DFT-r2SCAN gives the (21-30) surface of MoZn2 (space group P63/mmc) a workfunction of 4.3 eV.

DFT-r2SCAN gives Zn$_{3}$Pt$_{3}$TiHf$_{2}$ (space group Cmcm, orthorhombic) a ΔH$_{f}$ of -0.9 eV atom⁻¹.

r²SCAN+rVV10 gives the (101) surface of Be3P2Se2 (space group I41/amd) a surface energy of 1.0 J/m2.

DFT-r2SCAN predicts that SrCs$_{2}$SiS$_{4}$ (space group P2$_{1}$/c, monoclinic) has a ΔH$_{f}$ of -1.6 eV atom⁻¹.

DFT-r2SCAN predicts that Al$_{5}$Pd$_{2}$AgO$_{10}$H$_{2}$ (space group R$\bar{3}$m, rhombohedral) has a net spin moment of 0.0 Bohr magnetons per atom.

DFT-PBEsol gives ZnIr$_{5}$NiLi$_{3}$ (space group Cm, monoclinic) a density ρ of 14.12 g/cc, an energy relative to competing phases of 48 meV per atom and a density of states at the Fermi level of 0.82 per eV per atom.

DFT-r2SCAN predicts that AuGa2 (space group Fm-3m) has a current spin polarisation (positive for majority spin) of 0.00 %, a minimum directional plasma frequency of 7.81 eV, a largest principal value of the plasma frequency tensor of 7.81 eV, a ρ × λ of 10.5 10⁻¹⁶ Ω m², a product of bulk resistivity and mean free path along the most favourable axis of 10.5 10⁻¹⁶ Ω m² and a resistivity × electron MFP, worst axis of 10.5 10⁻¹⁶ Ω m².

DFT-r2SCAN gives SiO(SO3) (space group P21/c) a cell volume per atom of 14 Å³ per atom.

r²SCAN, from the Fermi surface gives ZnCu$_{2}$Ge (space group Fm$\bar{3}$m, cubic) a direction-averaged plasma frequency of 7.12 eV.

Meep, on r²SCAN with the gap of HSE06 gives Na2YScSeS3 (space group R3m) a polarization contrast ratio of the wire grid at a wavelength of 193 nm of 47.8 dB and a transmittance of the wire-grid polarizer at 193 nm of 28 %.

r²SCAN+rVV10 predicts that PtMnCdCuO$_{6}$ (space group Pmma, orthorhombic) has a Debye-averaged speed of sound of 3.25 km/s, a maximum sound velocity over all directions of 7.06 km/s, a minimum acoustic velocity v$_{min}$ over all propagation directions of 1.81 km/s, a characteristic acoustic impedance of the polycrystalline material of 49.4 MRayl and a Cahill's glass limit of the phonon thermal conductivity at room temperature of 1.15 W/m·K.

DFT-r2SCAN predicts that the (11$\bar{1}$) face of NbScO$_{4}$ (space group P2$_{1}$, monoclinic) has a surface energy of 1.0 J/m2.

r²SCAN+U+rVV10 predicts that Zr2TiCl6 (space group P63/m) has a cell volume per atom of 21 Å³ per atom.

r²SCANh predicts that TiLiOF$_{3}$ (space group P2$_{1}$, monoclinic) has a calculated minimum vertical gap between the valence and conduction bands of 4.29 eV, a density ρ of 3.32 g/cc and an energy relative to competing phases of 9 meV per atom.

DFT-r2SCAN gives Be$_{2}$ZnSe$_{3}$ (space group P3m1, trigonal) (temperature: 300, grain: 20) a highest principal lattice thermal conductivity (LTC) at room temperature from an r2SCAN phonon BTE calculation of 28.24 W/m·K, a r2SCAN-BTE orientationally averaged lattice thermal conductivity at room temperature in the isotopically pure limit of 27.47 W/m·K, a four-phonon scattering fraction for heat-carrying modes at room temperature from the Boltzmann transport equation with r2SCAN of 8.4 %, a mean free path above which phonons carry half of the heat at room temperature (Boltzmann transport, r²SCAN) of 126.8 nm, a κ$_{ph}$,a (300 K, r2SCAN BTE) of 28.24 W/m·K and a r2SCAN lattice thermal conductivity κ$_{L}$ in the b direction at room temperature from the phonon Boltzmann equation of 28.24 W/m·K.

Boltzmann equation in r²SCAN+rVV10 gives Li6BaBi2Te (space group R3m) (temperature: 300) (remark: relaxed again to a volume 10% larger than its try's) an average lattice thermal conductivity at room temperature from the Boltzmann transport equation with r2SCAN of 1.36 W/m·K, a smallest principal value of the lattice thermal conductivity tensor at room temperature from the Boltzmann transport equation with r²SCAN of 1.11 W/m·K, a max/min LTC anisotropy at room temperature (DFT-r2SCAN + BTE) of 1.33, a ⟨Γ/ω⟩ (phonon BTE, r2SCAN, 300 K) of 6.07 % and a proportion of κ$_{L}$ due to wave-like phonon tunnelling at room temperature (Boltzmann equation, r2SCAN) of 16.33 %.

r²SCAN's bands fitted to HSE06's (with spin-orbit coupling) gives GaZnHgCuTe$_{4}$ (space group I$\bar{4}$, tetragonal) (temperature: 900, bands: hse06, carriers: holes, doping: 19) a band-gap energy of the bands employed, from HSE06 with spin-orbit coupling (SOC) of 0.74 eV.

DFT-r2SCAN predicts that Os$_{3}$VB$_{8}$ (space group P6$_{3}$/mmc, hexagonal) has an electrical resistivity due to phonon scattering at room temperature in the direction of highest conductivity, calculated with r²SCAN of 5.13 μΩ cm, a resistivity anisotropy ρ$_{max}$/ρ$_{min}$ (r2SCAN) of 5.90, an electrical resistivity due to phonon scattering at 77 K, calculated with Ziman's formula and the r2SCAN functional of 0.95 μΩ cm, a phonon-limited (1/ρ)(dρ/dT) at room temperature of 0.453 % per K, a τ$_{Drude}$ (300 K, r2SCAN) of 22.5 fs and an unscreened plasma frequency ω$_{p}$ from the r²SCAN functional of 4.36 eV.

DFT-r2SCAN predicts that the (102) surface of AgMg2AlTe4 (space group I-42m) has a surface energy of 0.4 J/m2.

DFT-r2SCAN gives Tm$_{15}$H$_{4}$O$_{15}$F$_{11}$ (space group P3m1, trigonal) a dω/dP of the highest-frequency Γ-point mode of 24.87 cm⁻¹ per GPa, a Grüneisen constant of the highest-wavenumber vibration at the Brillouin zone centre of 2.54, a pressure coefficient of the highest-frequency Raman-active mode of 24.87 cm⁻¹ per GPa, a γ$_{min}$ for Γ-point modes with ω > 50 cm⁻¹ of 0.42, a bulk modulus from hydrostatic compression of 123 GPa and a highest Γ-point phonon frequency without LO–TO splitting of 1199 cm-1.

Boltzmann equation in PET-MAD, on a structure that the potential relaxed and DFT didn't gives CuBaRbO$_{2}$ (space group Cmce, orthorhombic) (temperature: 300) a ratio of coherences' conductivity κ$_{C}$ to total lattice thermal conductivity at room temperature (Boltzmann equation, machine-learned force field) of 14.49 %, a τ$_{4ph}$⁻¹/τ$_{tot}$⁻¹ for heat-carrying phonons at room temperature (machine-learned potential, Boltzmann equation) of 16.5 %, a MLIP-BTE mean free path Λ$_{50}$ at 50% thermal conductivity accumulation at room temperature of 18.2 nm, a lattice thermal conductivity κ$_{a}$ at room temperature (Boltzmann transport, ML potential) of 1.98 W/m·K, a MLIP-based phonon thermal conductivity in the b direction at room temperature from Boltzmann transport theory of 2.01 W/m·K and a lattice thermal conductivity along [001] at room temperature obtained by solving the BTE with MLIP force constants of 1.59 W/m·K.

DFT-r2SCAN predicts that Sn$_{4}$Zn$_{2}$Li$_{3}$ (space group P6$_{3}$/mmc, hexagonal) has a ΔH$_{f}$ of -0.3 eV atom⁻¹.

Boltzmann equation in r²SCAN gives Mg5Ga6O14 (space group Pmma) (temperature: 300) a mean phonon thermal conductivity at room temperature calculated with the r2SCAN functional of 14.0 W/m·K, a ⟨Γ/ω⟩ (phonon BTE, r2SCAN, 300 K) of 1.14 % and a proportion of κ$_{L}$ due to wave-like phonon tunnelling at room temperature (Boltzmann equation, r2SCAN) of 5.39 %.

DFT-r2SCAN predicts that RuBeSi (space group Fdd2) (temperature: 300) has a highest principal lattice thermal conductivity (LTC) at room temperature from an r2SCAN phonon BTE calculation of 27.60 W/m·K, a r2SCAN-BTE orientationally averaged lattice thermal conductivity at room temperature in the isotopically pure limit of 25.75 W/m·K, a four-phonon scattering fraction for heat-carrying modes at room temperature from the Boltzmann transport equation with r2SCAN of 2.0 %, a mean free path above which phonons carry half of the heat at room temperature (Boltzmann transport, r²SCAN) of 66.6 nm, a κ$_{ph}$,a (300 K, r2SCAN BTE) of 27.60 W/m·K and a r2SCAN lattice thermal conductivity κ$_{L}$ in the b direction at room temperature from the phonon Boltzmann equation of 24.29 W/m·K.

r²SCAN+U, with HSE06's ε∞ gives MoAlY$_{2}$O$_{6}$ (space group P2$_{1}$/c, monoclinic) a low-frequency dielectric constant of 16.

DFT-r2SCAN gives AuCa$_{2}$P (space group Fm$\bar{3}$m, cubic) a net spin moment of 0.0 Bohr magnetons per atom.

DFT-r2SCAN predicts that the (10$\bar{1}$) face of SnZnCu$_{2}$SeS$_{3}$ (space group P1, triclinic) has a surface energy of 0.5 J/m2.

DFT-r2SCAN predicts that the (100) face of BiLiSe$_{2}$ (space group P4$_{1}$2$_{1}$2, tetragonal) has a surface energy of 0.2 J/m2.

r²SCAN+U predicts that ScFeMgO$_{4}$ (space group R3m, rhombohedral) has a net spin moment of 0.0 Bohr magnetons per atom.

DFT-r2SCAN gives HfLiS$_{2}$ (space group P6$_{3}$/mmc, hexagonal) (wavelength: 633, thickness: 10) a minimum ħω_p over polarizations of 1.25 eV, a ratio of the two largest principal plasma energies (smaller/larger) of 1, a transparency bandwidth above the lowest plasmon energy of 1.03 eV, a R(633 nm) of 21 %, a quasi-static Q$_{LSPR}$ (−ε$_{1}$/ε$_{2}$) at 633 nm of 0.00 and a lightness index L* of 58.

DFT-r2SCAN gives Ir$_{3}$ScB (space group Pbam, orthorhombic) a shear modulus of 143 GPa and an elastic modulus of 365 GPa.

DFT-PBEsol predicts that V$_{2}$Ta$_{3}$SiC (space group Fd$\bar{3}$m, cubic) has a ΔH$_{f}$ of -0.5 eV atom⁻¹.